Ag4Al3GaS8 (space group C2) by r2SCAN meta-GGA -> formation energy referenced to the I-42d phases of AgGaS2 and AgAlS2 0.697 meV/atom
η2-AlCu (space group C2/m), Ni substituting for Cu (site 2 of 3), 1 in 15 by r2SCAN meta-GGA -> substitution energy -0.9 eV
monoclinic Pb5STe4 (space group C2/m, #12) by GAM -> computed band gap Eg 0.8 eV
triclinic RbCN5O2 (space group P1, #1) by HSE06 hybrid DFT -> computed largest spacing between adjacent energy levels near the Fermi level 4.495 eV, computed E_gap (HOMO-LUMO) 4.495 eV
tetragonal Ti2Co2Pd (space group P4/mbm, #127) by HSE06 hybrid DFT -> mean density of states in a window of roughly ±0.2 eV centred on EF 0.680 states/eV per atom
triclinic Ti8Fe3CoIn4 (space group P1, #1) by DFT (PBEsol) -> ΔEf -0.3 eV/atom
orthorhombic La5AuSn2 (space group Pbam, #55), Ge substituting for Sn (Ge_Sn), 1 in every 8 substituted by r2SCAN meta-GGA -> lattice parameter a 8.334 Å, cell length b 12.98 Å, c lattice constant 4.859 Å, average nearest-neighbor distance at the 9-coordinate dopant site 3.373 Å, relative change in volume per atom -1.097 %
IrZnGa (space group P-62m) by DFT (PBEsol) -> C33 235.4 GPa, C44 51.31 GPa, Poisson's ratio from the Hill-averaged bulk and shear moduli 0.368, polycrystalline P-wave velocity 4.385 km s⁻¹, S-wave velocity of the polycrystalline material 2.004 km s⁻¹, θD^el 276.6 K
orthorhombic ZrNbTaAu2 (space group Cmcm, #63) by HSE06 hybrid DFT -> computed band gap Eg 0.0 eV
RbO2F2 (space group C2/m), (010) surface, 8.8 Å film by r2SCAN meta-GGA -> computed minimum direct band gap 0.967 eV
tetragonal Zr5RuCo4 (space group P4/mmm, #123) by PBEsol+SOC -> mean density of states in a window of roughly ±0.2 eV centred on EF 0.884 states/eV per atom, largest atomic spin magnetic moment 0.990 μ_B, highest atom-resolved orbital moment mL in absolute value 0.054 μ_B
La2Ru2CGe2 (space group C2/m), B substituting for C, 1 in 4 by r2SCAN meta-GGA -> lattice parameter a 11.43 Å, cell length b 4.242 Å, c lattice constant 7.285 Å, average nearest-neighbor distance at the 2-coordinate dopant site 1.957 Å, relative change in volume per atom 0.489 %
YZn2Ge2 (space group Cmcm), (001) surface, 4.0 Å film by DFT (PBEsol) -> surface formation energy 1.0 J/m²
CsFe2SbP (space group Cmcm) by PBEsol+DMFT -> computed band gap Eg 0.0 eV
hexagonal Sc10Sn3Sb3 (space group P-62m, #189), neutral vacant Sb site (Va_Sb), 32 atoms per supercell, pure elements as reference by r²SCAN-L (remark: doubtful: it includes the strain energy of another functional's geometry) -> formation energy E_f 3.9 eV
Ba2AuTe2F2 (space group P-4m2), I substituting for Te, 1 in 8 by r²SCAN+SOC -> substitution energy -1.2 eV